SnPbGe₆S₃Se₅, two-dimensional crystal by HSE (remark: doubtful: it includes the strain energy of another functional's geometry) => energy of mixing from Sn2Ge6S3Se5 and Pb2Ge6S3Se5 as such sheets -0.818 meV/atom